Simulation summary

compound	case	method	result
isolated neutral Cr–Ru atom pair	best candidate found for the electronic ground state	scalar-relativistic r2SCAN	ε_HOMO(R = 0.6 Å) -3.22 eV; ε_HOMO(R = 0.7 Å) -3.92 eV; ε_HOMO(R = 0.8 Å) -4.01 eV; ε_HOMO(R = 0.9 Å) -4.19 eV; ε_HOMO(R = 1 Å) -3.27 eV; ε_HOMO(R = 1.1 Å) -3.38 eV
an isolated pair of neutral Sc and Tl atoms	lowest electronic state found	scalar-relativistic r2SCAN	ε_HOMO(R = 2.2 Å) -3.82 eV; ε_HOMO(R = 2.4 Å) -3.86 eV; ε_HOMO(R = 2.6 Å) -3.88 eV
an isolated pair of neutral Ge and Hg atoms	lowest electronic state found	scalar-relativistic r2SCAN	ε_HOMO(R = 2.4 Å) -4.63 eV
isolated neutral O–Ge atom pair	best candidate found for the electronic ground state	scalar-relativistic r2SCAN	ε_HOMO(R = 0.15 Å) -2.00 eV; ε_HOMO(R = 0.2 Å) -2.45 eV; ε_HOMO(R = 0.25 Å) -2.74 eV; ε_HOMO(R = 0.3 Å) -1.96 eV; ε_HOMO(R = 0.35 Å) -3.48 eV; ε_HOMO(R = 0.4 Å) -3.29 eV
isolated neutral Se–W atom pair	best candidate found for the electronic ground state	scalar-relativistic r2SCAN	ε_HOMO(R = 0.8 Å) -4.29 eV; ε_HOMO(R = 0.9 Å) -4.42 eV; ε_HOMO(R = 1 Å) -4.53 eV; ε_HOMO(R = 1.1 Å) -4.61 eV; ε_HOMO(R = 1.2 Å) -4.53 eV; ε_HOMO(R = 1.3 Å) -4.60 eV
isolated neutral Ni–Lu atom pair	best candidate found for the electronic ground state	scalar-relativistic r2SCAN	ε_HOMO(R = 0.3 Å) -5.14 eV; ε_HOMO(R = 0.35 Å) -6.12 eV; ε_HOMO(R = 0.4 Å) -5.43 eV; ε_HOMO(R = 0.45 Å) -5.75 eV; ε_HOMO(R = 0.5 Å) -4.89 eV; ε_HOMO(R = 0.6 Å) -3.92 eV
isolated neutral C–Zn atom pair	best candidate found for the electronic ground state	scalar-relativistic r2SCAN	ε_HOMO(R = 0.125 Å) -8.34 eV; ε_HOMO(R = 0.15 Å) -7.95 eV; ε_HOMO(R = 0.2 Å) -7.52 eV; ε_HOMO(R = 0.25 Å) -7.50 eV; ε_HOMO(R = 0.3 Å) -7.58 eV; ε_HOMO(R = 0.35 Å) -7.61 eV
isolated neutral Kr–Ru atom pair	best candidate found for the electronic ground state	scalar-relativistic r2SCAN	ε_HOMO(R = 0.8 Å) -6.07 eV; ε_HOMO(R = 0.9 Å) -5.88 eV; ε_HOMO(R = 1 Å) -5.13 eV; ε_HOMO(R = 1.1 Å) -4.91 eV; ε_HOMO(R = 1.2 Å) -5.34 eV; ε_HOMO(R = 1.3 Å) -5.36 eV
an isolated pair of neutral Na and Ni atoms	lowest electronic state found	scalar-relativistic r2SCAN	ε_HOMO(R = 0.15 Å) -2.00 eV; ε_HOMO(R = 0.2 Å) -2.34 eV; ε_HOMO(R = 0.25 Å) -2.35 eV; ε_HOMO(R = 0.3 Å) -5.61 eV; ε_HOMO(R = 0.35 Å) -5.21 eV; ε_HOMO(R = 0.4 Å) -4.79 eV
an isolated pair of neutral Lu and Os atoms	lowest electronic state found	scalar-relativistic r2SCAN	ε_HOMO(R = 1 Å) -2.70 eV; ε_HOMO(R = 1.1 Å) -2.76 eV; ε_HOMO(R = 1.2 Å) -2.84 eV; ε_HOMO(R = 1.3 Å) -2.99 eV; ε_HOMO(R = 1.4 Å) -3.23 eV; ε_HOMO(R = 1.5 Å) -3.54 eV
isolated neutral Sc–Mo atom pair	best candidate found for the electronic ground state	scalar-relativistic r2SCAN	ε_HOMO(R = 2 Å) -3.98 eV
isolated neutral Y–Os atom pair	best candidate found for the electronic ground state	scalar-relativistic r2SCAN	ε_HOMO(R = 1.4 Å) -3.09 eV; ε_HOMO(R = 1.5 Å) -3.27 eV; ε_HOMO(R = 1.6 Å) -3.51 eV; ε_HOMO(R = 1.8 Å) -3.71 eV; ε_HOMO(R = 2 Å) -4.03 eV
isolated neutral Ga–Kr atom pair	best candidate found for the electronic ground state	scalar-relativistic r2SCAN	ε_HOMO(R = 0.25 Å) -3.21 eV; ε_HOMO(R = 0.3 Å) -2.35 eV; ε_HOMO(R = 0.35 Å) -3.11 eV; ε_HOMO(R = 0.4 Å) -5.42 eV; ε_HOMO(R = 0.45 Å) -4.05 eV; ε_HOMO(R = 0.5 Å) -2.81 eV
an isolated pair of neutral Ne and Te atoms	lowest electronic state found	scalar-relativistic r2SCAN	ε_HOMO(R = 3 Å) -5.45 eV; ε_HOMO(R = 3.25 Å) -5.47 eV
isolated neutral C–Sb atom pair	best candidate found for the electronic ground state	scalar-relativistic r2SCAN	ε_HOMO(R = 0.5 Å) -2.91 eV; ε_HOMO(R = 0.6 Å) -2.44 eV; ε_HOMO(R = 0.7 Å) -2.03 eV; ε_HOMO(R = 0.8 Å) -1.63 eV; ε_HOMO(R = 0.9 Å) -2.01 eV; ε_HOMO(R = 1 Å) -2.74 eV
isolated neutral K–Se atom pair	best candidate found for the electronic ground state	scalar-relativistic r2SCAN	ε_HOMO(R = 1.1 Å) -2.66 eV; ε_HOMO(R = 1.2 Å) -2.66 eV; ε_HOMO(R = 1.3 Å) -2.66 eV; ε_HOMO(R = 1.4 Å) -2.69 eV; ε_HOMO(R = 1.5 Å) -2.65 eV; ε_HOMO(R = 1.6 Å) -2.70 eV
isolated neutral He–Y atom pair	best candidate found for the electronic ground state	scalar-relativistic r2SCAN	ε_HOMO(R = 1.3 Å) -3.53 eV; ε_HOMO(R = 1.4 Å) -3.44 eV; ε_HOMO(R = 1.5 Å) -3.37 eV; ε_HOMO(R = 1.6 Å) -3.31 eV; ε_HOMO(R = 1.8 Å) -3.24 eV; ε_HOMO(R = 2 Å) -3.20 eV
isolated neutral Ag–Ba atom pair	best candidate found for the electronic ground state	scalar-relativistic r2SCAN	ε_HOMO(R = 2.4 Å) -2.86 eV; ε_HOMO(R = 2.6 Å) -2.92 eV
isolated neutral Al–Bi atom pair	best candidate found for the electronic ground state	scalar-relativistic r2SCAN	ε_HOMO(R = 2 Å) -5.29 eV; ε_HOMO(R = 2.2 Å) -5.05 eV; ε_HOMO(R = 2.4 Å) -4.76 eV
isolated neutral He–Sr atom pair	best candidate found for the electronic ground state	scalar-relativistic r2SCAN	ε_HOMO(R = 0.7 Å) -3.80 eV; ε_HOMO(R = 0.8 Å) -3.81 eV; ε_HOMO(R = 0.9 Å) -3.73 eV; ε_HOMO(R = 1 Å) -3.62 eV; ε_HOMO(R = 1.1 Å) -3.52 eV; ε_HOMO(R = 1.2 Å) -3.44 eV
isolated neutral H–Ag atom pair	best candidate found for the electronic ground state	scalar-relativistic r2SCAN	ε_HOMO(R = 0.6 Å) -5.81 eV; ε_HOMO(R = 0.7 Å) -5.83 eV; ε_HOMO(R = 0.8 Å) -5.86 eV; ε_HOMO(R = 0.9 Å) -5.87 eV; ε_HOMO(R = 1 Å) -5.88 eV; ε_HOMO(R = 1.1 Å) -5.89 eV
isolated neutral P–Mn atom pair	best candidate found for the electronic ground state	scalar-relativistic r2SCAN	ε_HOMO(R = 0.2 Å) -5.27 eV; ε_HOMO(R = 0.25 Å) -3.01 eV; ε_HOMO(R = 0.3 Å) -5.30 eV; ε_HOMO(R = 0.35 Å) -5.28 eV; ε_HOMO(R = 0.4 Å) -5.17 eV; ε_HOMO(R = 0.45 Å) -4.05 eV
isolated neutral Si–Ca atom pair	best candidate found for the electronic ground state	scalar-relativistic r2SCAN	ε_HOMO(R = 0.45 Å) -7.03 eV; ε_HOMO(R = 0.5 Å) -6.09 eV; ε_HOMO(R = 0.6 Å) -4.21 eV; ε_HOMO(R = 0.7 Å) -3.00 eV; ε_HOMO(R = 0.8 Å) -3.69 eV; ε_HOMO(R = 0.9 Å) -3.07 eV
an isolated pair of neutral Ne and Na atoms	lowest electronic state found	scalar-relativistic r2SCAN	ε_HOMO(R = 0.1 Å) -2.53 eV; ε_HOMO(R = 0.125 Å) -1.01 eV; ε_HOMO(R = 0.15 Å) -2.19 eV; ε_HOMO(R = 0.2 Å) -6.82 eV; ε_HOMO(R = 0.25 Å) -7.35 eV; ε_HOMO(R = 0.3 Å) -6.23 eV